Simulation summary

We ran PET-OMAD-S (machine-learned potential) on Ti_Al (q = 0) in AlInCu2Pt2Ti2 [P-4m2] (32-atom cell, μi = μi(pure element)) and found that its E_f is 1.0 eV. When Al substituting for Mg in MgCd3S4 [P-4m2] (1 in 4) is calculated with r2SCAN+D4, the calculated largest spacing between adjacent energy levels near the Fermi level is 1.877 eV and the calculated electronic gap between occupied and empty levels is 0.000 eV. We ran HSE on the (010) surface plane of CdPt2Ca2 [Immm] (d_slab = 8.7 Å) and found that its calculated E_gap is 0.0 eV. When the (100) surface plane of Sn2SiGe3 [I-4m2] (8.4 Å layer with hydrogen surface passivation) is calculated with HSE, the calculated E_gap is 1.2 eV. When Cd2SeS [Pmc21] is calculated with HSE, the calculated E_gap is 1.8 eV. We ran LDA on H-type La2Si2O7 (remark: doubtful: it includes the strain energy of another functional's geometry) and found that its ΔHf is -3.6 eV atom⁻¹. We ran r²SCAN on Sn2HgSr4 [R-3m] and found that its unit-cell parameter a is 5.682 Å and its c-axis lattice parameter is 27.80 Å. When the (010) surface plane of PtGeTe [Pca21] (d_slab = 12.6 Å) is calculated with r2SCAN+rVV10 (remark: doubtful: it includes the strain energy of another functional's geometry), the γ_surf is 0.8 J/m².